Calculations on Ir1 Ni1 Sn2 [P-3m1] with DFT-r2SCAN yield an elastic constant (C11) of 184 GPa, an elastic constant (C12) of 120 GPa, an elastic constant (C13) of 99.8 GPa, an elastic constant (C33) of 260 GPa, an elastic constant (C44) of 84.7 GPa and an elastic constant (C14) of 2.3 GPa.
With DFT-r2SCAN, we obtain for Cu1 Ga1 Y1 [P-6m2] an elastic constant (C11) of 183 GPa, an elastic constant (C12) of 60.4 GPa, an elastic constant (C13) of 54.9 GPa, an elastic constant (C33) of 109 GPa and an elastic constant (C44) of 51.7 GPa.
With r²SCAN+rVV10, we obtain for Cl6 K1 Rb2 Rh1 [P-3m1] a mean electron mass of 1.80 electron masses.
Calculations on Cu1 La2 Ni4 P3 [P-4m2] with DFT-r2SCAN yield an energy of formation of -0.91 eV per atom.
With DFT-r2SCAN, we obtain for Nb5 Ru6 Zr1 [P2/m] a volume of 16.0 Å³ per atom.
With r²SCAN+rVV10, we obtain for Cd1 Pu1 Se4 Tl2 [P2/m] an energy of formation of -0.95 eV per atom.
With DFT-r2SCAN, we obtain for Mn3 Pd12 W1 [P4/mmm] a volume of 14.9 Å³ per atom.
Calculations on Ir4 Sn6 Zr1 [I-42m] with DFT-r2SCAN yield a bulk modulus of 142 GPa.